Computed values

r2SCAN+rVV10 gives CO adsorbed on bare GaAs(110) (coverage 0.74 per nm², intact) a shortest C_ads–Ga_surf bond distance of 2.17 Å and a largest C-O bond length change upon adsorption of 0.000 Å.